DFT results

HISS run on zinc-blende gallium arsenide, gold interstitial (Au_i), spin state with total moment 1 μB for defect charge 0 and 0 μB for defect charge -1, metastable form of the defect at charge -1 (remark: one charge is never the lowest (negative U); this method missed its lab check) finished: transition level above valence band (0/-1) = 1.29 eV, transition level below conduction band (0/-1) = 0.42 eV
PBEsol on rescaled r2SCAN geometries run on Pt2Si (diplatinum silicide) in I4/mmm, freestanding nanowire (growth direction [110], diameter 0.8 nm), 18 atoms per unit cell, composition Pt12Si6 (remark: this method missed its lab check on elements' work functions) finished: work function = 5.02 eV
optB88-vdW//rev-vdW-DF2 run on reaction Ru(acac)2(CO)2* → Ru(acac)2(CO)* + CO* on Ru(10-15) precovered with 5.9 CO per nm², 1.69 nm² cell, acac: acetylacetonate (remark: the same calculation in rev-vdW-DF2 missed its lab check on clean surfaces' barriers; any barrier to entering the layer is left out) finished: energy of the transition state relative to the gas-phase reactant = -2.80 eV
RPBE//rev-vdW-DF2 run on Ru(CH3)Cl(CO)3(a) → RuCl(CO)3(a) + CH3(a), RuAl(110), Al/Ru termination (remark: this method puts whole depositions too far uphill) finished: reaction energy (each species adsorbed separately) = 0.04 eV
HSE06 on r2SCAN geometries run on amorphous gallium zinc oxide with an atomic Ga:Zn ratio of 5:1, O atom (bonded to 3 Ga and 1 Zn; to 3 Ga without the defect; 2.86 Å from the defect) at an O vacancy holding two H (charge 0; as two H on metals; the missing O was bonded to 3 Ga; nearest metals Ga at 1.9 Å, Ga at 2.1 Å, Ga at 2.6 Å, Ga at 3.0 Å and Ga at 3.4 Å) (remark: such values missed their lab check; a learned potential made the glass) finished: quadrupole coupling C_Q of ¹⁷O = -3.64 MHz
r2SCAN+rVV10 run on polar orthorhombic (Pca21) Hf0.5Zr0.5O2 with Y on 6.25% of the cation sites and Cl on 3.12% of the anion sites, stress-free, one quasi-random Hf15Zr15Y2O62Cl2 cell finished: mean Born effective charge of Y = 4.01 e, mean Born effective charge of Hf = 5.24 e, mean Born effective charge of Zr = 5.30 e, mean Born effective charge of O = -2.64 e, mean Born effective charge of Cl = -1.15 e
transition-state theory on r2SCAN+rVV10 run on H-covered (0001) surface of GaN, reaction B(C2H5)3(g) + H* → B(C2H5)2* + C2H6(g) (exchange with a surface group; the molecule's C atom bonds to the surface group's H atom, and the rest of the molecule stays on the surface) at a surface Ga atom, H coverage of 3/4 monolayer, surface supercell of 1.05 nm² (remark: not checked against measurements; a lower path may exist) finished: log10 of the rate constant of crossing the barrier in s⁻¹ (from the adsorbed state, 700 °C) = 3.7, log10 of the rate constant of crossing the barrier in s⁻¹ (from the adsorbed state, 900 °C) = 5.2, log10 of the rate constant of crossing the barrier in s⁻¹ (from the adsorbed state, 1100 °C) = 6.3
HSE06 ΔSCF run on SiO2 on the polar planes of GaN, Si atom (bonded to 3 O at 1.56 Å; 2.1 Å from the defect's centre; 3.9 Å into the amorphous SiO2 from the interface at the Ga face (0001) of GaN) at an O vacancy (charge +2; 2.5 Å into the amorphous SiO2 from the interface at the Ga face (0001) of GaN) in a stack (remark: atoms' shifts narrowly missed their lab check; one small model of the interface; a bond of the stack has broken; this charge may be bound only by the small cell; the frozen core made Si's shifts 12% too large in test molecules) finished: core-level Si 2p binding-energy shift (relative to the mean line inside the amorphous SiO2 without the defect) = 2.34 eV